LAK on r2SCAN geometries run on amorphous InGaZnO4 (cooled at 3 K/ps), In atom (with a share of the trapped electrons; neighbours O at 2.10, 2.19, 2.22 and 2.27 Å; nearest metal Ga at 2.71 Å; 1.64 Å from the defect) at an O vacancy holding one H (charge -1; as H on metal; the missing O was bonded to 1 In and 2 Ga; nearest metals Ga at 1.6 Å, In at 1.6 Å, Ga at 2.2 Å, In at 3.1 Å and Ga at 3.6 Å) (remark: such values missed their lab check, which had only other elements; a learned potential made the glass; metals trap two of the electrons, and in HSE06 such forms are almost never as stable as charge +1) finished: ¹¹⁵In quadrupolar coupling constant C_Q = -151 MHz, η (EFG) = 0.67